Simulation summary

At the r2SCAN level, cubic YPdAgIn (space group F-43m) shows a bulk modulus B_0 of 98 GPa.
At the r2SCAN level, cubic NbCoRuAl (space group F-43m) shows a maximum integrated spin magnetization within an atomic sphere of 1.41 Bohr magnetons.
According to r²SCAN+U+rVV10, rhombohedral Ca3VCl8 (space group R-3m) has a mean-field transition temperature T_MF of 0.78 K, a Weiss temperature of -2.3 K, a magnon bandwidth W of 0.27 meV and a maximum magnon velocity of 0.22 km/s.
According to r²SCAN+rVV10, hexagonal CeHICl (space group P63mc) has a ⟨V_Bader⟩(Ce) of 19.6 Å^3, a ⟨V_Bader⟩(H) of 8.4 Å^3, a ⟨V_Bader⟩(I) of 42.5 Å^3 and a ⟨V_Bader⟩(Cl) of 31.0 Å^3.
At the r2SCAN level, monoclinic BaZnTeO5 (space group C2/c) shows a 5p orbital population per Ba atom (occupied states) of 5.9, a normalized first moment of the occupied Ba 5p projected density of states about the VBM of -9.88 eV, a 3d orbital population per Zn atom (occupied states) of 9.9, a normalized first moment of the occupied Zn 3d projected density of states about the VBM of -4.36 eV, a 5s orbital population per Te atom (occupied states) of 0.7 and a normalized first moment of the occupied Te 5s projected density of states about the VBM of -9.67 eV.
At the r²SCAN+rVV10 level, triclinic C12H20ClN5 (space group P-1) shows an atomic volume of 8.5 Å³/atom.
According to r2SCAN, orthorhombic Cr3CAs (space group Cmcm) (remark: metallic, and in good metals electrons carry most of the heat) has a bulk/shear modulus ratio of 1.36, a longitudinal acoustic velocity of 5.85 km/s, a transverse wave speed c_T of 3.57 km/s, a mean sound velocity v_m of 3.94 km/s, a θ_D of 504 K and a minimum lattice thermal conductivity κ_min of 1.3 W/(m K).
According to HSE06, trigonal CoGa2Se4 (space group P-3m1) has a calculated electronic band gap of 0.00 eV.